{"compound": "rhombohedral LaAlO3", "space_group": "R-3c", "system": "interstitial Cu", "method": "r2SCAN with HSE06 band edges", "remark": "a lower state may be missing; less sure for a partly filled d or f shell; r2SCAN misplaces the host's 4f levels; the host's gap may be too narrow", "(3+/2+) thermodynamic transition level above the valence band edge [eV]": 0.94, "(3+/2+) thermodynamic transition level below the conduction band edge [eV]": 4.38, "(2+/1+) thermodynamic transition level above the valence band edge [eV]": 2.34, "(2+/1+) thermodynamic transition level below the conduction band edge [eV]": 2.98}
{"compound": "β-Si3N4", "space_group": "P6_3/m, no. 176", "system": "H–Si complex (H_i–Si_N), on the N site with 3 Si neighbours at a mean 1.74 Å, net spin 1 μB at charge -1 and 0 μB at charge -2, in a metastable form at charge -1", "method": "r2SCAN meta-GGA", "remark": "one charge is never the lowest (negative U); the pair isn't bound at some charges; this method missed its lab check", "(1-/2-) thermodynamic transition level above the valence band edge [eV]": 2.80, "(1-/2-) thermodynamic transition level below the conduction band edge [eV]": 2.18}
{"compound": "ordered Ga0.25Al0.75P", "space_group": "P-43m, no. 215", "system": "Si-on-Al substitution, an ordered alloy", "method": "HSE06 + a hydrogenic model with r2SCAN's band mass", "remark": "this method missed its lab check", "(1+/0) thermodynamic transition level above the valence band edge [eV]": 2.16, "(1+/0) thermodynamic transition level below the conduction band edge [eV]": 0.15}
{"compound": "4H-SiC", "space_group": "P63mc", "system": "Al on C's site, on the quasi-cubic site of C, net spin 1 μB at charge +4 and 2 μB at charge +3", "method": "r2SCAN meta-GGA", "remark": "it has rearranged away from the named sites; the spin is unsure; one charge would lose its carrier to a band; this method missed its lab check", "(4+/3+) thermodynamic transition level above the valence band edge [eV]": -0.06, "(4+/3+) thermodynamic transition level below the conduction band edge [eV]": 2.67}
{"compound": "ferroelectric LiNbO3", "space_group": "R3c, no. 161", "system": "Fe-on-Nb substitution", "method": "DD-RSH-CAM", "remark": "less sure for a partly filled d or f shell; this method missed its lab check", "(4+/2-) thermodynamic transition level above the valence band edge [eV]": 2.31, "(4+/2-) thermodynamic transition level below the conduction band edge [eV]": 3.89, "(2-/3-) thermodynamic transition level above the valence band edge [eV]": 5.11, "(2-/3-) thermodynamic transition level below the conduction band edge [eV]": 1.08}
{"compound": "wurtzite GaN", "space_group": "P63mc", "system": "As on N's site next to P on N's site, in its lowest form at each charge", "method": "HSE06 hybrid DFT", "remark": "not checked against measurements", "(1+/0) thermodynamic transition level above the valence band edge [eV]": 1.13, "pressure coefficient of ε(+1/0) − E_V [meV/GPa]": 6, "d[E_C − ε(+1/0)]/dP [meV/GPa]": 32}
{"compound": "rutile (TiO2)", "system": "Cr-on-Ti substitution, net spin 2 μB at charge 0 and 3 μB at charge -1", "method": "HSE06 hybrid DFT", "remark": "depends on the cell's size", "(0/1-) thermodynamic transition level above the valence band edge [eV]": 1.00, "(0/1-) thermodynamic transition level below the conduction band edge [eV]": 2.42}
{"compound": "extra silver atom in a bond-switched, ordinary-density glassy SiO2 model", "system": "mean over cells' lowest sites", "method": "PBEsol on r2SCAN geometries", "remark": "not checked against measurements; the glass is a bond-switching model", "(1+/0) thermodynamic transition level above the valence band edge [eV]": 3.81, "(0/1-) thermodynamic transition level above the valence band edge [eV]": 3.93}
{"compound": "InSb-I", "system": "Ni at an interstitial site", "method": "DD-RSH-CAM", "remark": "an unsure finite-size correction; a lower state may be missing; spin-orbit coupling matters here, and is left out; less sure for a partly filled d or f shell; a charge may not be stable; this method missed its lab check", "(2+/1+) thermodynamic transition level above the valence band edge [eV]": 0.12, "(2+/1+) thermodynamic transition level below the conduction band edge [eV]": 0.31}
{"compound": "ordered AlSb0.125As0.875", "space_group": "F-43m, no. 216", "system": "Sn-on-Al substitution, an ordered alloy, on the 16e site with 4 As neighbours at a mean 2.48 Å", "method": "DD-RSH-CAM", "remark": "this method missed its lab check", "(1+/0) thermodynamic transition level above the valence band edge [eV]": 1.69, "(1+/0) thermodynamic transition level below the conduction band edge [eV]": 0.10}
{"compound": "ordered Hf0.5Zr0.5O2", "space_group": "Pc, no. 7", "system": "Sb-on-Hf substitution, net spin 1 μB at charge -4 and 0 μB at charge -5", "method": "DD-r2SCAN", "remark": "one charge is never the lowest (negative U); the same atoms are lower as another defect; an unsure charge correction", "(4-/5-) thermodynamic transition level above the valence band edge [eV]": 5.24, "(4-/5-) thermodynamic transition level below the conduction band edge [eV]": 1.09}
{"compound": "luzonite Ga0.75Al0.25As", "system": "Ag at an interstitial site, an ordered alloy", "method": "DD-RSH-CAM", "remark": "a lower state may be missing; the guest may have taken a host atom's site; less sure for a partly filled d or f shell; this method missed its lab check", "(1+/1-) thermodynamic transition level above the valence band edge [eV]": 1.62, "(1+/1-) thermodynamic transition level below the conduction band edge [eV]": 0.27}
{"compound": "inverse spinel Zn2SnO4", "space_group": "P4_122, no. 91", "system": "Mg-on-Sn substitution", "method": "HSE06 hybrid DFT", "remark": "the host's gap may be too narrow", "(0/2-) thermodynamic transition level above the valence band edge [eV]": 1.60, "(0/2-) thermodynamic transition level below the conduction band edge [eV]": 1.72}
{"compound": "cubic In2O3", "system": "N-on-O substitution, net spin 0 μB at charge +1 and 1 μB at charge 0", "method": "HSE06 hybrid DFT", "remark": "one charge is never the lowest (negative U)", "(1+/0) thermodynamic transition level above the valence band edge [eV]": 1.46, "(1+/0) thermodynamic transition level below the conduction band edge [eV]": 1.15}
{"compound": "alpha-GeTe", "space_group": "R3m, no. 160", "system": "Al at an interstitial site", "method": "r2SCAN+rVV10 with HSE06 band edges", "remark": "a lower state may be missing; the guest may have taken a host atom's site; spin-orbit coupling matters here, and is left out; this method missed its lab check", "(1+/1-) thermodynamic transition level above the valence band edge [eV]": 0.21, "(1+/1-) thermodynamic transition level below the conduction band edge [eV]": 0.51}
{"compound": "Al7BN8", "space_group": "Cm, no. 8", "system": "Sr-on-B substitution, an ordered alloy", "method": "HSE06 hybrid DFT", "remark": "a charge may not be stable; the host's gap may be too narrow; not checked against measurements", "(1+/0) thermodynamic transition level above the valence band edge [eV]": 0.59, "(1+/0) thermodynamic transition level below the conduction band edge [eV]": 4.45, "(0/1-) thermodynamic transition level above the valence band edge [eV]": 0.64, "(0/1-) thermodynamic transition level below the conduction band edge [eV]": 4.41}